First-principles data

- tetragonal CdSiP2 in I-42d, Sn_{Cd}, substituted fraction x = 1/8: DFT-HSE06 calculated largest eigenvalue gap in the neighborhood of the Fermi level 0.720 eV, calculated gap between the highest occupied and lowest unoccupied levels 0.000 eV, net magnetic moment of the simulation cell (spin only) 0.000 Bohr magnetons, max. atomic spin moment ms 0.000 Bohr magnetons; vs experimental value: undoped CdSiP2 (I-42d): band gap 2.2 eV
- Lu3ScCS3 in Amm2: PET-OMAD-S (machine-learned potential) V/N 17.4 A^3/atom
- Hf2S3 in C2/m, (010) surface, 21.2 Å film: DFT-PBEsol electronic DOS in a window of about ±0.2 eV centered on the Fermi energy 0.335 states/eV per atom
- tetragonal V4Pt5Au in P4/mmm, (110) surface plane, 3.8 Å thick layer: DFT-HSE06 work function 4.89 eV
- trigonal Eu2O2S in P-3m1, (11-20) surface plane, 5.8 Å thick layer: DFT-PBEsol net spin moment 2.40 Bohr magnetons per atom
- Zr4PtCu, (100)-oriented film, ~10 Å thick, outermost Zr replaced by Ti: DFT-r2SCAN work function 3.62 eV
- pyrite-type SnO2 in Pa-3: DFT-r2SCAN strong-absorption onset (α = 10 μm⁻¹) 3.877 eV, spectral reflectance at 589 nm 13.09 %, refractive index n (λ = 589 nm) 2.104, refractive index n (λ = 193 nm) 2.357, k at 193 nm 0.667; vs experimental value: SnO2 (tetragonal, P42/mnm): refractive index 1.997 (293 K)
- monoclinic VSn3S6Se2 in Cm, Cu_{i}⁰, 24-atom host supercell, chemical potentials taken from the elemental phases: DFT-r2SCAN E_f -1.22 eV
- Ca2Pd3, (110)-oriented film, ~9 Å thick, outermost Ca replaced by Ba: optPBE-vdW work function 2.94 eV
- rhombohedral Y2CSe in R-3m: DFT-r2SCAN G_VRH 73.07 GPa, Young's modulus (Voigt–Reuss–Hill average) 177.2 GPa, elastic constant C11 199.3 GPa, elastic constant C12 56.47 GPa, elastic constant C13 53.55 GPa, elastic constant C33 199.6 GPa
- Ti2IrPtCu2Al2 in P-4m2, Si substituting for Al, 1 in 8: DFT-PBEsol electronic DOS in a window of about ±0.4 eV centered on the Fermi energy 0.499 states/eV per atom
- tetragonal MgPt8 in I4/mmm, Ag_{Pt} (next to 1 Mg and 11 Pt), substituted fraction x = 1/24: DFT-PBEsol electronic DOS in a window of about ±0.4 eV centered on the Fermi energy 1.006 states/eV per atom